zinc-blende GeSi [F-43m] was studied in DFT-PBEsol, where its Hill shear modulus equals 57.40 GPa, its modulus of elasticity (Hill average) equals 139.3 GPa, its Poisson's ratio νH in the Hill approximation equals 0.213, its longitudinal wave speed cL in a polycrystal equals 6.324 km s⁻¹, its polycrystalline shear wave velocity equals 3.819 km s⁻¹ and its elastic Debye temperature θD equals 453.8 K.
Within PET-OMat-S (machine-learned potential), Y2Sc3N5 [I4/mmm] is found to have a Hill shear modulus of 130.8 GPa, a modulus of elasticity (Hill average) of 312.3 GPa, an elastic stiffness coefficient c11 of 352.3 GPa, an elastic stiffness coefficient c12 of 75.28 GPa, an elastic stiffness coefficient c13 of 85.68 GPa and an elastic stiffness coefficient c33 of 332.3 GPa.
AlAs₃Ga₂ [Cmc2₁] was studied in PET-OMAD-S (machine-learned potential), where its Hill shear modulus equals 36.09 GPa, its modulus of elasticity (Hill average) equals 91.77 GPa, its Poisson's ratio νH in the Hill approximation equals 0.271, its empirically estimated Vickers hardness equals 5.450 GPa, its longitudinal wave speed cL in a polycrystal equals 4.920 km s⁻¹ and its polycrystalline shear wave velocity equals 2.756 km s⁻¹.
Within PET-MAD-S 1.6 (machine-learned potential), Au₃Na₂ [Immm] is found to have a Hill shear modulus of 17.08 GPa and a modulus of elasticity (Hill average) of 45.56 GPa.
Within WC, diamond cubic Si [Fd-3m] is found to have a Hill shear modulus of 60.73 GPa, a modulus of elasticity (Hill average) of 149.3 GPa, an elastic stiffness coefficient c11 of 152.2 GPa, an elastic stiffness coefficient c12 of 61.53 GPa, an elastic stiffness coefficient c44 of 73.87 GPa and a Poisson's ratio νH in the Hill approximation of 0.229. Experiment gives Si (Fd-3m) a shear modulus of 64.1 GPa, a Young's modulus of 169 GPa (diamond, 298 K, in the (111) plane), a C11 of 165.64 GPa (diamond, single crystal), a C12 of 63.9 GPa (cubic, single crystal, 298 K), a C44 of 79.6 GPa (cubic, single crystal, 298 K) and a Poisson's ratio of 0.27 (single crystal, in (100) plane).
Within MACE-MPA-0 (machine-learned potential), Li₂NbO₆Ta [R-3] is found to have a Hill shear modulus of 95.41 GPa, a modulus of elasticity (Hill average) of 233.7 GPa, an elastic stiffness coefficient c11 of 266.2 GPa, an elastic stiffness coefficient c12 of 56.10 GPa, an elastic stiffness coefficient c13 of 94.56 GPa and an elastic stiffness coefficient c33 of 250.2 GPa.
Cd₅Mg₃S₈ [Pm] was studied in PET-OMAD-S+D3(BJ) (machine-learned potential), where its Hill shear modulus equals 15.42 GPa, its modulus of elasticity (Hill average) equals 42.77 GPa, its highest Γ-point phonon frequency of the simulation cell equals 383.1 1/cm, its Poisson's ratio νH in the Hill approximation equals 0.387, its longitudinal wave speed cL in a polycrystal equals 4.574 km s⁻¹ and its polycrystalline shear wave velocity equals 1.967 km s⁻¹.
Within MACE-MPA-0+D3(BJ) (machine-learned potential), O₄SiTi [Cmmm] is found to have a Hill shear modulus of 158.1 GPa, a modulus of elasticity (Hill average) of 395.0 GPa, a Poisson's ratio νH in the Hill approximation of 0.249, a longitudinal wave speed cL in a polycrystal of 10.54 km s⁻¹, a polycrystalline shear wave velocity of 6.094 km s⁻¹ and an elastic Debye temperature θD of 964.8 K.
AlNbO₄ [Pnc2] was studied in DFT-PBEsol, where its Hill shear modulus equals 80.34 GPa, its modulus of elasticity (Hill average) equals 212.6 GPa and its directionally averaged hole effective mass (harmonic mean) equals 1.944 mₑ.
Within rev-vdW-DF2, Ge₄SSe₃ [Pm] is found to have a Hill shear modulus of 19.62 GPa, a modulus of elasticity (Hill average) of 48.04 GPa and a Poisson's ratio νH in the Hill approximation of 0.224.
Within EAM (force field), Cu3Au-type Ag₃Au is found to have a Hill shear modulus of 34.33 GPa, a modulus of elasticity (Hill average) of 93.52 GPa and an alloy formation energy referenced to the Fm-3m phases of silver and gold of 10.36 meV per atom.
DyLuZn₁₇ [R3m] was studied in PET-OMat-S (machine-learned potential), where its Hill shear modulus equals 43.99 GPa, its modulus of elasticity (Hill average) equals 111.3 GPa, its highest Γ-point phonon frequency of the simulation cell equals 250.5 1/cm, its Poisson's ratio νH in the Hill approximation equals 0.265, its longitudinal wave speed cL in a polycrystal equals 4.166 km s⁻¹ and its polycrystalline shear wave velocity equals 2.356 km s⁻¹.